Compound	Symmetry	Theory	Calculated band gap [eV]
Ba4SiI3	No. 13	r2SCAN+rVV10	0.00